* BiCs (P212121, no. 19), temperature: 300: Boltzmann equation in r2SCAN+rVV10 r2SCAN BTE lattice thermal conductivity at room temperature, averaged over x, y and z 0.23 W/m-K, lattice thermal conductivity along the least conductive direction at room temperature (BTE, r2SCAN) 0.17 W/m-K, max-to-min anisotropy ratio of the phonon thermal conductivity at room temperature from r²SCAN BTE calculations 1.81, average frequency-normalised phonon broadening at room temperature from r2SCAN including dispersion interactions 4.6 %, relative coherence contribution to the lattice thermal conductivity at room temperature (dispersion-corrected r2SCAN) 29 %
* BeMgGeO4 (Pnma, no. 62), temperature: 300: Boltzmann equation in r2SCAN r2SCAN BTE lattice thermal conductivity at room temperature, averaged over x, y and z 16.72 W/m-K, lattice thermal conductivity along the least conductive direction at room temperature (r2SCAN) 10.6 W/m-K, max-to-min anisotropy ratio of the phonon thermal conductivity at room temperature from r²SCAN BTE calculations 1.91, mean relative phonon linewidth at room temperature (BTE, r2SCAN) 1.08 %, fractional contribution of intermode tunnelling to κph at room temperature from the phonon Boltzmann equation in r2SCAN 2.79 %
* AlInO3 (P63/mmc, no. 194), temperature: 300: Boltzmann equation in r2SCAN r2SCAN BTE lattice thermal conductivity at room temperature, averaged over x, y and z 28.88 W/m-K, lattice thermal conductivity along the least conductive direction at room temperature (r2SCAN) 26.3 W/m-K, max-to-min anisotropy ratio of the phonon thermal conductivity at room temperature from r²SCAN BTE calculations 1.15, mean relative phonon linewidth at room temperature (BTE, r2SCAN) 1.04 %, fractional contribution of intermode tunnelling to κph at room temperature from the phonon Boltzmann equation in r2SCAN 0.96 %
* Cs3AsTe4 (Pnma, no. 62), temperature: 300: Boltzmann equation in r2SCAN+rVV10 r2SCAN BTE lattice thermal conductivity at room temperature, averaged over x, y and z 0.27 W/m-K, lattice thermal conductivity along the least conductive direction at room temperature (BTE, r2SCAN) 0.22 W/m-K, max-to-min anisotropy ratio of the phonon thermal conductivity at room temperature from r²SCAN BTE calculations 1.64, average frequency-normalised phonon broadening at room temperature from r2SCAN including dispersion interactions 7.2 %, relative coherence contribution to the lattice thermal conductivity at room temperature (dispersion-corrected r2SCAN) 46 %
* TaAlN2 (P63/mmc, no. 194), temperature: 300: Boltzmann equation in r2SCAN r2SCAN BTE lattice thermal conductivity at room temperature, averaged over x, y and z 48.78 W/m-K, lattice thermal conductivity along the least conductive direction at room temperature (BTE, r2SCAN) 35.07 W/m-K, max-to-min anisotropy ratio of the phonon thermal conductivity at room temperature from r²SCAN BTE calculations 1.59, mean relative phonon linewidth at room temperature (BTE, r2SCAN) 0.57 %, fractional contribution of intermode tunnelling to κph at room temperature from the phonon Boltzmann equation in r2SCAN 0.23 %
* Cu3CoAl2O6 (C2/m), temperature: 300: Boltzmann equation in r2SCAN r2SCAN BTE lattice thermal conductivity at room temperature, averaged over x, y and z 63.84 W/m-K, lattice thermal conductivity along the least conductive direction at room temperature (r2SCAN) 48.5 W/m-K, max-to-min anisotropy ratio of the phonon thermal conductivity at room temperature from r²SCAN BTE calculations 1.91, mean relative phonon linewidth at room temperature (BTE, r2SCAN) 1.51 %, fractional contribution of intermode tunnelling to κph at room temperature from the phonon Boltzmann equation in r2SCAN 0.48 %
* ZnGa2GeN4 (Cmc21), temperature: 300: Boltzmann equation in r2SCAN r2SCAN BTE lattice thermal conductivity at room temperature, averaged over x, y and z 91.44 W/m-K, lattice thermal conductivity along the least conductive direction at room temperature (r2SCAN) 83.4 W/m-K, max-to-min anisotropy ratio of the phonon thermal conductivity at room temperature from r²SCAN BTE calculations 1.22, mean relative phonon linewidth at room temperature (BTE, r2SCAN) 0.35 %, fractional contribution of intermode tunnelling to κph at room temperature from the phonon Boltzmann equation in r2SCAN 0.35 %
* delafossite copper scandium oxide (R-3m, no. 166), temperature: 300: Boltzmann equation in r2SCAN r2SCAN BTE lattice thermal conductivity at room temperature, averaged over x, y and z 22.37 W/m-K, lattice thermal conductivity along the least conductive direction at room temperature (BTE, r2SCAN) 19.07 W/m-K, mean relative phonon linewidth at room temperature (BTE, r2SCAN) 1.65 %, fractional contribution of intermode tunnelling to κph at room temperature from the phonon Boltzmann equation in r2SCAN 0.67 %
* cadmium metavanadate (C2/m, no. 12), temperature: 300: Boltzmann equation in r2SCAN r2SCAN BTE lattice thermal conductivity at room temperature, averaged over x, y and z 3.74 W/m-K, lattice thermal conductivity along the least conductive direction at room temperature (BTE, r2SCAN) 1.83 W/m-K, max-to-min anisotropy ratio of the phonon thermal conductivity at room temperature from r²SCAN BTE calculations 3.39, mean relative phonon linewidth at room temperature (BTE, r2SCAN) 3.49 %, fractional contribution of intermode tunnelling to κph at room temperature from the phonon Boltzmann equation in r2SCAN 10.11 %
* ordered Si3Sb1.5As0.5 (Pm, no. 6), temperature: 300: Boltzmann equation in r2SCAN+rVV10 r2SCAN BTE lattice thermal conductivity at room temperature, averaged over x, y and z 17.41 W/m-K, lattice thermal conductivity along the least conductive direction at room temperature (dispersion-corrected r2SCAN) 2.84 W/m-K, max-to-min anisotropy ratio of the phonon thermal conductivity at room temperature from r²SCAN BTE calculations 11.75, average frequency-normalised phonon broadening at room temperature from r2SCAN including dispersion interactions 0.5 %, fractional contribution of intermode tunnelling to κph at room temperature from the phonon Boltzmann equation in r2SCAN 0.45 %
* ZnWN2 (P3m1), temperature: 300: Boltzmann equation in r2SCAN (remark: without scattering by electrons) r2SCAN BTE lattice thermal conductivity at room temperature, averaged over x, y and z 20.22 W/m-K, lattice thermal conductivity along the least conductive direction at room temperature (r2SCAN) 9.77 W/m-K, lattice thermal conductivity anisotropy κ_max/κ_min at room temperature (r2SCAN) 2.6
* GaSi2Se (P-3m1, no. 164), temperature: 300: Boltzmann equation in r2SCAN+rVV10 r2SCAN BTE lattice thermal conductivity at room temperature, averaged over x, y and z 24.56 W/m-K, lattice thermal conductivity along the least conductive direction at room temperature (BTE, r2SCAN) 1.22 W/m-K, κ_lat anisotropy (most conductive over least conductive direction) at room temperature in r2SCAN with a dispersion correction 29.7, average frequency-normalised phonon broadening at room temperature from r2SCAN including dispersion interactions 0.5 %, fractional contribution of intermode tunnelling to κph at room temperature from the phonon Boltzmann equation in r2SCAN 0.41 %
* ordered Ga0.5Al0.5P (P3m1, no. 156), temperature: 300, grain: 20: Boltzmann equation in r2SCAN r2SCAN BTE lattice thermal conductivity at room temperature, averaged over x, y and z 55.48 W/m-K, lattice thermal conductivity along the least conductive direction at room temperature (BTE, r2SCAN) 44.61 W/m-K, max-to-min anisotropy ratio of the phonon thermal conductivity at room temperature from r²SCAN BTE calculations 1.37, mean relative phonon linewidth at room temperature (BTE, r2SCAN) 0.50 %, fractional contribution of intermode tunnelling to κph at room temperature from the phonon Boltzmann equation in r2SCAN 0.07 %, average lattice thermal conductivity at room temperature for a grain size of 20 nm (r2SCAN) 7.5 W/m-K
* SnInAuTe4 (I-4, no. 82), temperature: 300: Boltzmann equation in r2SCAN r2SCAN BTE lattice thermal conductivity at room temperature, averaged over x, y and z 0.80 W/m-K, lattice thermal conductivity along the least conductive direction at room temperature (BTE, r2SCAN) 0.70 W/m-K, max-to-min anisotropy ratio of the phonon thermal conductivity at room temperature from r²SCAN BTE calculations 1.23, mean relative phonon linewidth at room temperature (BTE, r2SCAN) 3.34 %, fractional contribution of intermode tunnelling to κph at room temperature from the phonon Boltzmann equation in r2SCAN 6.49 %
* VSn2Pb4SbO13 (P21, no. 4), temperature: 300: Boltzmann equation in r2SCAN r2SCAN BTE lattice thermal conductivity at room temperature, averaged over x, y and z 1.15 W/m-K, lattice thermal conductivity along the least conductive direction at room temperature (BTE, r2SCAN) 0.94 W/m-K, max-to-min anisotropy ratio of the phonon thermal conductivity at room temperature from r²SCAN BTE calculations 1.44, mean relative phonon linewidth at room temperature (BTE, r2SCAN) 4.16 %, fractional contribution of intermode tunnelling to κph at room temperature from the phonon Boltzmann equation in r2SCAN 47.37 %
* Al2Si5C5N2 (R3m, no. 160), temperature: 300, grain: 20: Boltzmann equation in r2SCAN r2SCAN BTE lattice thermal conductivity at room temperature, averaged over x, y and z 244.80 W/m-K, lattice thermal conductivity along the least conductive direction at room temperature (BTE, r2SCAN) 184.61 W/m-K, max-to-min anisotropy ratio of the phonon thermal conductivity at room temperature from r²SCAN BTE calculations 1.49, mean relative phonon linewidth at room temperature (BTE, r2SCAN) 0.15 %, fractional contribution of intermode tunnelling to κph at room temperature from the phonon Boltzmann equation in r2SCAN 0.40 %, average lattice thermal conductivity at room temperature for a grain size of 20 nm (r2SCAN) 29.05 W/m-K
* ZrCuSiAs-type ZnLaAsO, temperature: 300: Boltzmann equation in r2SCAN r2SCAN BTE lattice thermal conductivity at room temperature, averaged over x, y and z 5.95 W/m-K, lattice thermal conductivity along the least conductive direction at room temperature (r2SCAN) 3.07 W/m-K, lattice thermal conductivity anisotropy κ_max/κ_min at room temperature (r2SCAN) 2.4, mean phonon Γ/ω (r2SCAN, 300 K) 2.0 %, fractional contribution of intermode tunnelling to κph at room temperature from the phonon Boltzmann equation in r2SCAN 2.39 %
* Al2CdTe4 (Pmm2, no. 25), temperature: 300: Boltzmann equation in r2SCAN+rVV10 r2SCAN BTE lattice thermal conductivity at room temperature, averaged over x, y and z 3.81 W/m-K, lattice thermal conductivity along the least conductive direction at room temperature (dispersion-corrected r2SCAN) 1.79 W/m-K, κ_lat anisotropy (most conductive over least conductive direction) at room temperature in r2SCAN with a dispersion correction 3.3, average frequency-normalised phonon broadening at room temperature from r2SCAN including dispersion interactions 1.2 %, fractional contribution of intermode tunnelling to κph at room temperature from the phonon Boltzmann equation in r2SCAN 1.00 %
* orthorhombic ZnGeN2 (Pna21), temperature: 300: Boltzmann equation in r2SCAN r2SCAN BTE lattice thermal conductivity at room temperature, averaged over x, y and z 63.51 W/m-K, lattice thermal conductivity along the least conductive direction at room temperature (r2SCAN) 60.1 W/m-K, max-to-min anisotropy ratio of the phonon thermal conductivity at room temperature from r²SCAN BTE calculations 1.11, mean relative phonon linewidth at room temperature (BTE, r2SCAN) 0.72 %, fractional contribution of intermode tunnelling to κph at room temperature from the phonon Boltzmann equation in r2SCAN 0.33 %
* Be4HgTe5 (I-4m2, no. 119), temperature: 300: Boltzmann equation in r2SCAN r2SCAN BTE lattice thermal conductivity at room temperature, averaged over x, y and z 4.18 W/m-K, lattice thermal conductivity along the least conductive direction at room temperature (r2SCAN) 1.40 W/m-K, lattice thermal conductivity anisotropy κ_max/κ_min at room temperature (r2SCAN) 4, mean phonon Γ/ω (r2SCAN, 300 K) 1.5 %, fractional contribution of intermode tunnelling to κph at room temperature from the phonon Boltzmann equation in r2SCAN 2.82 %
* ScTlSe2 (R-3m, no. 166), temperature: 300: Boltzmann equation in r2SCAN+rVV10 r2SCAN BTE lattice thermal conductivity at room temperature, averaged over x, y and z 1.76 W/m-K, lattice thermal conductivity along the least conductive direction at room temperature (BTE, r2SCAN) 1.38 W/m-K, max-to-min anisotropy ratio of the phonon thermal conductivity at room temperature from r²SCAN BTE calculations 1.41, mean relative phonon linewidth at room temperature (BTE, r2SCAN) 4.06 %, fractional contribution of intermode tunnelling to κph at room temperature from the phonon Boltzmann equation in r2SCAN 5.62 %
* BaSiN2 (Cmce, no. 64), temperature: 300: Boltzmann equation in r2SCAN r2SCAN BTE lattice thermal conductivity at room temperature, averaged over x, y and z 7.62 W/m-K, lattice thermal conductivity along the least conductive direction at room temperature (BTE, r2SCAN) 3.75 W/m-K, max-to-min anisotropy ratio of the phonon thermal conductivity at room temperature from r²SCAN BTE calculations 2.59, mean phonon Γ/ω (r2SCAN, 300 K) 1.3 %, fractional contribution of intermode tunnelling to κph at room temperature from the phonon Boltzmann equation in r2SCAN 2.95 %
* sulvanite-type copper tantalum telluride, temperature: 300: Boltzmann equation in r2SCAN r2SCAN BTE lattice thermal conductivity at room temperature, averaged over x, y and z 4.42 W/m-K, lattice thermal conductivity along the least conductive direction at room temperature (BTE, r2SCAN) 4.42 W/m-K, max-to-min anisotropy ratio of the phonon thermal conductivity at room temperature from r²SCAN BTE calculations 1.00, mean relative phonon linewidth at room temperature (BTE, r2SCAN) 1.24 %, fractional contribution of intermode tunnelling to κph at room temperature from the phonon Boltzmann equation in r2SCAN 0.98 %
* BiAl2Sb (R3m, no. 160), temperature: 300: Boltzmann equation in r2SCAN+rVV10 r2SCAN BTE lattice thermal conductivity at room temperature, averaged over x, y and z 24.05 W/m-K, lattice thermal conductivity along the least conductive direction at room temperature (BTE, r2SCAN) 18.39 W/m-K, max-to-min anisotropy ratio of the phonon thermal conductivity at room temperature from r²SCAN BTE calculations 1.46, average frequency-normalised phonon broadening at room temperature from r2SCAN including dispersion interactions 0.3 %, fractional contribution of intermode tunnelling to κph at room temperature from the phonon Boltzmann equation in r2SCAN 0.16 %